Simulation summary

When a neutral Sr vacancy in SrAl2S4 in Cccm (28-atom cell) is calculated with HSE06 hybrid DFT, the calculated widest gap near the Fermi level is 3.879 eV, the calculated gap between filled and empty levels is 0.744 eV, the net spin moment of the cell is 2 μB and the largest spin moment on one atom is 0.542 μB.